Simulation summary

Ti₂VO₃(PO₄) (P1, no. 1) by r2SCAN+U -> P–O nearest-neighbor distance 1.52 Å, Ti–O nearest-neighbor distance 1.80 Å, V–O nearest-neighbor distance 2.06 Å
Gd3Co (Pnma) by r2SCAN -> Gd–Co nearest-neighbor distance 2.70 Å
MgPd₆Ag₃ (P2₁/m, no. 11) by r2SCAN -> Mg–Pd nearest-neighbor distance 2.69 Å, first-neighbor distance r(Pd–Pd) 2.75 Å, Pd–Ag nearest-neighbor distance 2.78 Å
K₃AgPu₂Se₆ (C2/m, no. 12) by r2SCAN+rVV10 -> Pu–Se nearest-neighbor distance 2.83 Å, Ag–Se nearest-neighbor distance 2.91 Å, K–Se nearest-neighbor distance 3.23 Å
Cs3FeO4 (Imm2) by r2SCAN+U -> Fe–O nearest-neighbor distance 1.70 Å, Cs–O nearest-neighbor distance 2.74 Å
Tl₂Ba₂USe₆ (C2/m, no. 12) by r2SCAN+rVV10 -> U–Se nearest-neighbor distance 2.69 Å, Tl–Se nearest-neighbor distance 3.13 Å, Ba–Se nearest-neighbor distance 3.23 Å
Tl3DyBi2Se6 (C2/m) by r2SCAN+rVV10 -> Dy–Se nearest-neighbor distance 2.88 Å, Bi–Se nearest-neighbor distance 2.94 Å, Tl–Se nearest-neighbor distance 3.24 Å
Tl₂ZrI₄Br₂ (C2/m, no. 12) by r2SCAN+rVV10 -> Zr–Br nearest-neighbor distance 2.60 Å, Zr–I nearest-neighbor distance 2.87 Å, Tl–Br nearest-neighbor distance 3.38 Å
Cs₃Rb₃AlF₈ (R3̄m, no. 166) by r2SCAN -> Al–F nearest-neighbor distance 1.83 Å, Rb–F nearest-neighbor distance 2.76 Å, Cs–F nearest-neighbor distance 2.93 Å
Y₆Al₂CO (Fm3̄m, no. 225) by r2SCAN -> Y–C nearest-neighbor distance 2.39 Å, Y–O nearest-neighbor distance 2.41 Å, Y–Al nearest-neighbor distance 3.39 Å
Ti₈NiBi₂ (C2/m, no. 12) by r2SCAN -> Ti–Ni nearest-neighbor distance 2.38 Å, first-neighbor distance r(Ti–Ti) 2.54 Å, Ti–Bi nearest-neighbor distance 2.85 Å
Fr₂CdSe₂ (Ibam, no. 72) by r2SCAN+rVV10 -> Cd–Se nearest-neighbor distance 2.69 Å, Fr–Se nearest-neighbor distance 3.71 Å
Fe₂Rh₃ (P3̄m1, no. 164) by r2SCAN -> Fe–Rh nearest-neighbor distance 2.54 Å
BaCu₃Rh₄O₁₂ (Im3̄, no. 204) by r2SCAN -> Cu–O nearest-neighbor distance 1.86 Å, Rh–O nearest-neighbor distance 2.02 Å, Ba–O nearest-neighbor distance 2.73 Å
C9H14CuF3O3S (P-1) by r2SCAN+rVV10 -> H–C nearest-neighbor distance 1.09 Å, C–F nearest-neighbor distance 1.33 Å, O–S nearest-neighbor distance 1.43 Å, Cu–C nearest-neighbor distance 1.98 Å
Ti4Ni15Zn (P4/mmm) by r2SCAN -> Ti–Ni nearest-neighbor distance 2.49 Å, first-neighbor distance r(Ni–Ni) 2.50 Å, Ni–Zn nearest-neighbor distance 2.50 Å
CaMo₂O₄ (Pnma, no. 62) by r2SCAN+U -> Mo–O nearest-neighbor distance 2.08 Å, Ca–O nearest-neighbor distance 2.39 Å
C₈H₇N₃O₃ (Cc, no. 9) by r2SCAN+rVV10 -> H–N nearest-neighbor distance 1.04 Å, C–H nearest-neighbor distance 1.08 Å, O–N nearest-neighbor distance 1.23 Å, C–O nearest-neighbor distance 1.24 Å, C–N nearest-neighbor distance 1.30 Å, first-neighbor distance r(C–C) 1.39 Å
Zr₃GaCN (P3̄m1, no. 164) by r2SCAN -> Zr–C nearest-neighbor distance 2.25 Å, Zr–N nearest-neighbor distance 2.29 Å, Zr–Ga nearest-neighbor distance 2.92 Å
CsRbRe2O8 (R-3m) by r2SCAN -> Re–O nearest-neighbor distance 1.73 Å, Rb–O nearest-neighbor distance 2.85 Å, Cs–O nearest-neighbor distance 3.34 Å
Ag₃PdF₇ (Cm, no. 8) by r2SCAN -> Pd–F nearest-neighbor distance 1.93 Å, Ag–F nearest-neighbor distance 2.21 Å
ordered CuI₀.₅Br₁.₅ (Pm, no. 6) by r2SCAN+rVV10 -> Cu–Br nearest-neighbor distance 2.42 Å, Cu–I nearest-neighbor distance 2.58 Å
Rh2PtIn3 (P-3m1) by r2SCAN -> Rh–In nearest-neighbor distance 2.75 Å, Pt–In nearest-neighbor distance 2.80 Å
Y6Pd5Sn (Cmmm) by r2SCAN -> Y–Pd nearest-neighbor distance 3.00 Å, Y–Sn nearest-neighbor distance 3.13 Å